First-principles data

Task: estimate the r2SCAN+rVV10 result for monolayer WS2 on NbSe2.
Answer: unrelaxed work of separation 0.305 J/m², spacing 3.37 Å, work function of the contact 5.79 eV and change of vacuum level on adding the sheet -0.223 eV

Q: What does r2SCAN+rVV10 give for monolayer SnO on TiTe2?
A: The unrelaxed work of separation is 0.228 J/m², the spacing is 3.74 Å, the work function of the contact is 5.02 eV and the change of vacuum level on adding the sheet is -0.241 eV.

Task: estimate the r2SCAN+rVV10 result for the V(110)–arsenene monolayer interface (remark: the sheet didn't stay whole).
Answer: unrelaxed work of separation 2.07 J/m², spacing 2.22 Å, work function of the contact 4.92 eV and change of vacuum level on adding the sheet -0.417 eV

Q: What does r2SCAN+rVV10 give for monolayer GaSe on NbC(100)?
A: The unrelaxed work of separation is 0.593 J/m², the spacing is 2.96 Å, the work function of the contact is 3.71 eV and the change of vacuum level on adding the sheet is 0.0262 eV.

Q: What does r2SCAN+rVV10 give for the TiS₂–HfSe₂ monolayer interface?
A: The unrelaxed work of separation is 0.252 J/m², the spacing is 3.31 Å, the work function of the contact is 5.98 eV and the change of vacuum level on adding the sheet is -0.166 eV.

Task: estimate the r2SCAN+rVV10 result for the V(100)–Bi₂Te₃ monolayer interface (remark: the sheet didn't stay whole).
Answer: unrelaxed work of separation 4.24 J/m², spacing 1.84 Å, work function of the contact 3.87 eV and change of vacuum level on adding the sheet 0.828 eV

Q: What does r2SCAN+rVV10 give for the TiN(110)–SnS₂ monolayer interface (remark: the sheet didn't stay whole)?
A: The unrelaxed work of separation is 4.94 J/m², the spacing is 2.33 Å, the work function of the contact is 3.10 eV and the change of vacuum level on adding the sheet is 2.41 eV.

Task: estimate the r2SCAN+rVV10 result for monolayer MoS2 on Ir(100).
Answer: unrelaxed work of separation 1.87 J/m², spacing 2.22 Å, work function of the contact 5.76 eV and change of vacuum level on adding the sheet -0.760 eV

Q: What does r2SCAN+rVV10 give for the 1T-TaS₂–MoSe₂ monolayer interface?
A: The unrelaxed work of separation is 0.357 J/m², the spacing is 3.17 Å, the work function of the contact is 5.20 eV and the change of vacuum level on adding the sheet is -0.148 eV.

Task: estimate the r2SCAN+rVV10 result for the Ta(111)–ZrS₃ monolayer interface (remark: the sheet didn't stay whole).
Answer: unrelaxed work of separation 6.58 J/m², spacing 1.28 Å, work function of the contact 3.86 eV and change of vacuum level on adding the sheet 0.748 eV

Task: estimate the r2SCAN+rVV10 result for the Ti(0001)–MoSi₂N₄ monolayer interface.
Answer: unrelaxed work of separation 1.32 J/m², spacing 2.24 Å, work function of the contact 4.68 eV and change of vacuum level on adding the sheet -0.990 eV

Task: estimate the r2SCAN+rVV10 result for monolayer SnS2 on ZrSiSe.
Answer: unrelaxed work of separation 0.249 J/m², spacing 3.34 Å, work function of the contact 4.91 eV and change of vacuum level on adding the sheet 0.330 eV